reaction of SiF$_4$ with (CH$_3$)$_3$CNH$_2$ to form SiF$_3$NHC(CH$_3$)$_3$ and HF in the gas phase; transition-state theory with Eckart tunneling on CCSD(T)//ωB97X-D3(BJ) (remark: the same calculation in ωB97M-V missed its lab check on rates); decadic logarithm of the reaction rate constant in cm³ per molecule per second at 100 °C in the high-pressure limit: -29.4; decadic logarithm of the reaction rate constant in cm³ per molecule per second at 200 °C in the high-pressure limit: -26.3; decadic logarithm of the reaction rate constant in cm³ per molecule per second at 300 °C in the high-pressure limit: -24.2; decadic logarithm of the reaction rate constant in cm³ per molecule per second at 400 °C in the high-pressure limit: -22.7
ZnTe [F-43m], Cl on Te's site at the Te core of the 30° Shockley partial, Burgers vector 1/6⟨112⟩, line along ⟨110⟩, glide plane (111), lowest core structure found, one defect per 17.3 Å of line; r²SCAN (remark: this method missed its lab check in Si; includes the potential of a charged line, which depends on the cell); segregation energy to the dislocation with E$_F$ at VBM + 0.44 eV, sign chosen so that positive means attraction: 1.32 eV; segregation energy to the dislocation with E$_F$ at VBM + 1.64 eV, sign chosen so that positive means attraction: 0.92 eV
diamond-cubic Ge [Fd-3m], vacancy of Ge next to a vacancy of Ge, in its lowest form at each charge; DD-r2SCAN (remark: the spin is unsure); defect relaxation volume in charge state -2 at E$_F$ = E$_{VBM}$: -28.7 Å³; trace of the relaxation volume tensor for q = -2, E$_F$ at the CBM: -44.1 Å³; strain derivative of the defect formation energy, dE_f/dε, for biaxial tension in the (001) plane, q = -2, E$_F$ at the VBM: 172 meV/%; strain sensitivity of the defect formation energy under [110] uniaxial tensile stress, signed minimum over orientations (q = -2, Fermi level at VBM): 62 meV/%; maximum strain derivative of the defect formation energy over orientations, uniaxial tension along [110], charge state -2, Fermi level at the VBM: 107 meV/%
ScAl$_7$N$_8$ [Cm], Cl$_\text{i}$ center, ordered alloy, chemical potentials referenced to the elemental phases; r2SCAN with HSE06 band edges (remark: a lower state may be missing; not converged with the cell's size; not checked against measurements); energy of defect formation with the Fermi level at the gap centre: 4.99 eV; thermodynamically stable charge state at E$_F$ = E$_{VBM}$ + E$_g$/2: 1 e
amorphous gallium-zinc oxide (1:1 Ga:Zn), Zn atom (bonded to 4 O; 3.59 Å from the defect) at an O vacancy holding one H (charge +1; as H on metal; the missing O was bonded to 2 Ga and 1 Zn; nearest metals Ga at 1.8 Å, Zn at 2.0 Å, Ga at 3.1 Å, Ga at 3.5 Å and Zn at 3.6 Å); r²SCAN (remark: not checked against measurements; a learned potential made the glass; without the cell's charged background, about 0.2 eV higher per unit of positive charge; with the core hole its sign may differ); initial-state zinc 1s core-electron binding energy minus its mean value in the film without defects: 0.66 eV; initial-state Zn 1s core-level shift (CLS) from the same atom's binding energy in the pristine structure: 0.17 eV
amorphous indium-zinc oxide (1:2 In:Zn), Zn atom (bonded to 4 O; to 5 O without the defect; 2.67 Å from the defect) at interstitial H (charge -1; as H on metal; nearest metals Zn at 1.7 Å, In at 2.0 Å, Zn at 2.7 Å, In at 2.8 Å and Zn at 2.9 Å); LAK on r2SCAN geometries (remark: such values missed their lab check; a learned potential made the glass; usually not the lowest form at this charge; includes a lasting rearrangement of the glass; the sign means little, as η is near 1); ⁶⁷Zn C_Q: -18.5 MHz
gas-phase adduct of WOCl$_4$ with PH$_3$ preceding protonolysis to WO(PH$_2$)Cl$_3$ and HCl, calculated as a singlet; ωB97M-V//ωB97X-D3(BJ) (remark: not checked against measurements); H − H(separated reactants) at 298 K: -40.3 kJ/mol
In interstitial in a-Cu$_{50}$Ta$_{50}$, relaxation started from the biggest holes in the network, averaged over sites; r²SCAN (remark: a learned potential made the glass); Bader effective charge of In at its stable site, positive for electron loss: -0.09 e; QTAIM atomic volume of In at the equilibrium position: 17.8 Å³; magnetic moment of In at its equilibrium site: 0 μ_B; relaxed NN distance around In: 2.56 angstrom